First-principles data

Within r2SCAN+rVV10, strontium orthotitanate (001) [I4/mmm] on lanthanum aluminate (01-12) [R-3c] is found to have a shortest distance across of 2.36 Å. Within r2SCAN+rVV10, aluminum(110) [Fm-3m] on bismuth disulfide (110) [C2/m] is found to have a shortest distance across of 2.24 Å and an interface dipole of -0.177 eV. Within r2SCAN+rVV10, aluminum(110) [Fm-3m] on sodium bifluoride (01-12) [R-3m] is found to have a shortest distance across of 1.93 Å and an interface dipole of 1.56 eV. Within r2SCAN+rVV10, bismuth oxyiodide (001) [P4/nmm] on copper niobium selenide (100) [P-43m] is found to have a shortest distance across of 2.64 Å. ZrW2(110) [Fd-3m] on lead selenide (110) [Fm-3m] was studied in r2SCAN+rVV10, where its shortest distance across equals 2.56 Å and its interface dipole equals 0.0633 eV. Within r2SCAN+rVV10, Fm-3m SrCl2(111) on Fd-3m Si(111) is found to have a shortest distance across of 2.28 Å. Fm-3m Ir(100) on I41/a BaWO4(001) was studied in r2SCAN+rVV10, where its shortest distance across equals 2.07 Å and its interface dipole equals 1.79 eV. Within r2SCAN+rVV10, CuAu3(111) [Pm-3m] on cadmium diarsenide (110) [I4_122] is found to have a shortest distance across of 2.54 Å and an interface dipole of 1.26 eV. nickel(111) [Fm-3m] on magnesium oxide (100) [Fm-3m] was studied in r2SCAN+rVV10, where its shortest distance across equals 2.20 Å and its interface dipole equals 2.06 eV. silver(111) [Fm-3m] on gallium nitride (11-20) [P6_3mc] was studied in r2SCAN+rVV10, where its shortest distance across equals 2.35 Å and its interface dipole equals 0.119 eV. indium(101) [I4/mmm] on lithium niobite (0001) [P6_3/mmc] was studied in r2SCAN+rVV10, where its shortest distance across equals 3.00 Å and its interface dipole equals 2.36 eV. Within r2SCAN+rVV10, magnesium diboride (10-11) [P6/mmm] on magnesium oxide (100) [Fm-3m], coincidence cell 2 is found to have a shortest distance across of 1.67 Å and an interface dipole of 1.77 eV. tantalum hemicarbide (10-10) [P-3m1] on boron arsenide (100) [F-43m], coincidence cell 2 was studied in r2SCAN+rVV10, where its shortest distance across equals 2.28 Å. Within r2SCAN+rVV10, NbGa3(001) [I4/mmm] on magnesium oxide (100) [Fm-3m] is found to have a shortest distance across of 2.28 Å and an interface dipole of 1.24 eV. Within r2SCAN+rVV10, Pm-3m NdCd(100) on Fm-3m CdF2(111), fit 3 is found to have a shortest distance across of 2.23 Å and an interface dipole of -1.65 eV. Within r2SCAN+rVV10, I4/mcm Mo5Ge3(101) on P42/mnm ZnF2(101) is found to have a shortest distance across of 2.19 Å and an interface dipole of -0.517 eV. I4/mmm In(101) on P-3c1 Mg4Nb2O9(0001) was studied in r2SCAN+rVV10, where its shortest distance across equals 2.38 Å and its interface dipole equals 0.886 eV. Within r2SCAN+rVV10, Im-3m W(110) on F-43m ZnTe(110) is found to have a shortest distance across of 2.59 Å and an interface dipole of 1.28 eV. Within r2SCAN+rVV10, P63/mmc Ti(10-10) on I41/amd SrCu2O2(100) is found to have a shortest distance across of 1.92 Å and an interface dipole of 1.31 eV. Within r2SCAN+rVV10, lithium chloride (100) [Fm-3m] on copper vanadium selenide (100) [P-43m] is found to have a shortest distance across of 2.21 Å. Within r2SCAN+rVV10, Fm-3m Pt(100) on P-3m1 La2O3(0001), fit 2 is found to have a shortest distance across of 2.02 Å and an interface dipole of 1.49 eV. Within r2SCAN+rVV10, iron(100) [Im-3m] on barium zirconate (100) [Pm-3m] is found to have a shortest distance across of 1.98 Å and an interface dipole of 0.550 eV. ruthenium(0001) [P6_3/mmc] on lanthanum aluminate (0001) [R-3c] was studied in r2SCAN+rVV10, where its shortest distance across equals 2.12 Å and its interface dipole equals 1.69 eV. Within r2SCAN+rVV10, silicon ditelluride (01-11) [P-3m1] on gadolinium aluminate (100) [Pnma] is found to have a shortest distance across of 1.67 Å and an interface dipole of 0.0319 eV. HfSiS(001) [P4/nmm] on zinc germanium arsenide (100) [I-42d] was studied in r2SCAN+rVV10, where its shortest distance across equals 2.35 Å and its interface dipole equals -0.00905 eV. Within r2SCAN+rVV10, P-31m Ta2N(10-10) on P3121 AlPO4(10-10) is found to have a shortest distance across of 2.18 Å. C2/m Ni3Sn4(100) on Fddd InOF(100) was studied in r2SCAN+rVV10, where its shortest distance across equals 1.88 Å and its interface dipole equals -2.09 eV. Fm-3m Ag(111) on P41212 SiO2(101) was studied in r2SCAN+rVV10, where its shortest distance across equals 2.25 Å and its interface dipole equals -2.87 eV. Within r2SCAN+rVV10, titanium disilicide (001) [Cmcm] on barium zincate (10-10) [P3_121] is found to have a shortest distance across of 1.76 Å and an interface dipole of 0.593 eV. iron monostannide (0001) [P6/mmm] on magnesium bromide (0001) [P-3m1] was studied in r2SCAN+rVV10, where its shortest distance across equals 3.49 Å and its interface dipole equals 0.317 eV. Within r2SCAN+rVV10, gallium nitride (111)A [F-43m] on molybdenum diselenide (0001) [P6_3/mmc] is found to have a shortest distance across of 1.80 Å and an interface dipole of -0.0500 eV. Within r2SCAN+rVV10, nickel monoaluminide (110) [Pm-3m] on scandium oxide (110) [Ia-3] is found to have a shortest distance across of 1.84 Å and an interface dipole of 2.26 eV.